La2Pd6Si [P-3m1] was studied in r2SCAN, where its absorption of a small sphere in water (400 to 700 nm) equals 15 μm²/μm³ and its absorption of a small sphere in water (700 to 1350 nm) equals 5.7 μm²/μm³.

NbMn2Ga5 [I4/mmm] was studied in r2SCAN, where its absorption of a small sphere in water (400 to 700 nm) equals 11 μm²/μm³ and its absorption of a small sphere in water (700 to 1350 nm) equals 4.0 μm²/μm³.

Within r2SCAN, SrMgAu2Sn [I-4m2] is found to have an absorption of a small sphere in water (400 to 700 nm) of 22 μm²/μm³ and an absorption of a small sphere in water (700 to 1350 nm) of 6.6 μm²/μm³.

Within r2SCAN, La6Pd5Ag [Immm] is found to have an absorption of a small sphere in water (400 to 700 nm) of 19 μm²/μm³ and an absorption of a small sphere in water (700 to 1350 nm) of 10 μm²/μm³.

MgIn4Ga [Pmmm] was studied in r2SCAN, where its absorption of a small sphere in water (400 to 700 nm) equals 4.8 μm²/μm³ and its absorption of a small sphere in water (700 to 1350 nm) equals 1.3 μm²/μm³.

Within r2SCAN, TbRu2CP [Cmcm] is found to have an absorption of a small sphere in water (400 to 700 nm) of 13 μm²/μm³ and an absorption of a small sphere in water (700 to 1350 nm) of 5.4 μm²/μm³.

Within r2SCAN, AgBi3O6 [Cmc21] is found to have an absorption of a small sphere in water (400 to 700 nm) of 6.8 μm²/μm³ and an absorption of a small sphere in water (700 to 1350 nm) of 9.4 μm²/μm³.

Within r2SCAN, CaPdAsO6 [P312] is found to have an absorption of a small sphere in water (400 to 700 nm) of 3.7 μm²/μm³ and an absorption of a small sphere in water (700 to 1350 nm) of 8.3 μm²/μm³.

HfNiAl3 [Pnma] was studied in r2SCAN, where its absorption of a small sphere in water (400 to 700 nm) equals 12 μm²/μm³ and its absorption of a small sphere in water (700 to 1350 nm) equals 4.6 μm²/μm³.

Within r2SCAN, Sr7Ca [Fm-3m] is found to have an absorption of a small sphere in water (400 to 700 nm) of 76 μm²/μm³ and an absorption of a small sphere in water (700 to 1350 nm) of 7.7 μm²/μm³.

Within r2SCAN, Y2RuGe [P21/m] is found to have an absorption of a small sphere in water (400 to 700 nm) of 15 μm²/μm³ and an absorption of a small sphere in water (700 to 1350 nm) of 4.9 μm²/μm³.

Within r2SCAN, LaIr5P2 [Immm] is found to have an absorption of a small sphere in water (400 to 700 nm) of 11 μm²/μm³ and an absorption of a small sphere in water (700 to 1350 nm) of 4.3 μm²/μm³.

Within r2SCAN, CaHf4Rh5 [P4/mmm] is found to have an absorption of a small sphere in water (400 to 700 nm) of 19 μm²/μm³ and an absorption of a small sphere in water (700 to 1350 nm) of 7.3 μm²/μm³.

Within r2SCAN, V4AuGaC2 [P-6m2] is found to have an absorption of a small sphere in water (400 to 700 nm) of 13 μm²/μm³ and an absorption of a small sphere in water (700 to 1350 nm) of 4.1 μm²/μm³.

AgRh2S4 [Fd-3m] was studied in r2SCAN, where its absorption of a small sphere in water (400 to 700 nm) equals 11 μm²/μm³ and its absorption of a small sphere in water (700 to 1350 nm) equals 4.1 μm²/μm³.

La3Ni4As4 [Immm] was studied in r2SCAN, where its absorption of a small sphere in water (400 to 700 nm) equals 17 μm²/μm³ and its absorption of a small sphere in water (700 to 1350 nm) equals 6.2 μm²/μm³.

Within r2SCAN, Y2Pd4ZnAl3 [P-4m2] is found to have an absorption of a small sphere in water (400 to 700 nm) of 37 μm²/μm³ and an absorption of a small sphere in water (700 to 1350 nm) of 3.7 μm²/μm³.

Within r2SCAN, Sr2Pd3Sn4Bi [P-4m2] is found to have an absorption of a small sphere in water (400 to 700 nm) of 21 μm²/μm³ and an absorption of a small sphere in water (700 to 1350 nm) of 5.6 μm²/μm³.

Within r2SCAN, CaMgAl [Pmmn] is found to have an absorption of a small sphere in water (400 to 700 nm) of 22 μm²/μm³ and an absorption of a small sphere in water (700 to 1350 nm) of 3.9 μm²/μm³.

Within r2SCAN, Mg3IrIn3 [P63/mmc] is found to have an absorption of a small sphere in water (400 to 700 nm) of 13 μm²/μm³ and an absorption of a small sphere in water (700 to 1350 nm) of 4.1 μm²/μm³.

CaNiRhAs2 [P4/nmm] was studied in r2SCAN, where its absorption of a small sphere in water (400 to 700 nm) equals 22 μm²/μm³ and its absorption of a small sphere in water (700 to 1350 nm) equals 6.1 μm²/μm³.

Within r2SCAN, Ca2Au3Ga4Al [P-4m2] is found to have an absorption of a small sphere in water (400 to 700 nm) of 22 μm²/μm³ and an absorption of a small sphere in water (700 to 1350 nm) of 5.7 μm²/μm³.

Within r2SCAN, FeCoIr [I4mm] is found to have an absorption of a small sphere in water (400 to 700 nm) of 12 μm²/μm³ and an absorption of a small sphere in water (700 to 1350 nm) of 4.5 μm²/μm³.

SrIrSb [Pnma] was studied in r2SCAN, where its absorption of a small sphere in water (400 to 700 nm) equals 23 μm²/μm³ and its absorption of a small sphere in water (700 to 1350 nm) equals 7.8 μm²/μm³.

FePd2 [I4/mmm] was studied in r2SCAN, where its absorption of a small sphere in water (400 to 700 nm) equals 14 μm²/μm³ and its absorption of a small sphere in water (700 to 1350 nm) equals 5.5 μm²/μm³.

Within r2SCAN, Y4Ru2Au [R-3m] is found to have an absorption of a small sphere in water (400 to 700 nm) of 19 μm²/μm³ and an absorption of a small sphere in water (700 to 1350 nm) of 4.7 μm²/μm³.

Within r2SCAN, ScHf2Cu4Si4 [Immm] is found to have an absorption of a small sphere in water (400 to 700 nm) of 11 μm²/μm³ and an absorption of a small sphere in water (700 to 1350 nm) of 5.0 μm²/μm³.

CaY2ZrAs4 [P2/m] was studied in r2SCAN, where its absorption of a small sphere in water (400 to 700 nm) equals 14 μm²/μm³ and its absorption of a small sphere in water (700 to 1350 nm) equals 4.8 μm²/μm³.

Within r2SCAN, YbPtZn [Pnma] is found to have an absorption of a small sphere in water (400 to 700 nm) of 20 μm²/μm³ and an absorption of a small sphere in water (700 to 1350 nm) of 5.2 μm²/μm³.

Ca4Pd3Au [Pmm2] was studied in r2SCAN, where its absorption of a small sphere in water (400 to 700 nm) equals 28 μm²/μm³ and its absorption of a small sphere in water (700 to 1350 nm) equals 6.3 μm²/μm³.

Within r2SCAN, Sr2LaZn2 [P4/mbm] is found to have an absorption of a small sphere in water (400 to 700 nm) of 31 μm²/μm³ and an absorption of a small sphere in water (700 to 1350 nm) of 6.8 μm²/μm³.

Within r2SCAN, Ba3Ru2Sn7 [Cmmm] is found to have an absorption of a small sphere in water (400 to 700 nm) of 19 μm²/μm³ and an absorption of a small sphere in water (700 to 1350 nm) of 6.2 μm²/μm³.